Zr-Au-Zn compound ZrAuZn in I4mm by DFT-PBEsol → elastic constant C13 125.6 GPa, elastic constant C33 159.8 GPa, elastic constant C44 76.98 GPa, Drude plasma energy (mean over directions) 5.357 eV, Drude plasma energy (in the basal plane) 5.556 eV, Drude plasma energy (along c) 4.938 eV